With PBEsol, we obtain for low cristobalite (SiO$_2$) a structural energy difference relative to the Fddd form of -11.72 meV per atom.
With r2SCAN, we obtain for SnO2 (space group P6222) a structural energy difference relative to the Fddd form of 1.95 meV per atom.
Calculations on the titanium silicide TiSi$_2$ (space group Fm-3m, no. 225) with r2SCAN (remark: doubtful: it includes the strain energy of another functional's geometry) yield a structural energy difference relative to the Fddd form of 688.2 meV per atom.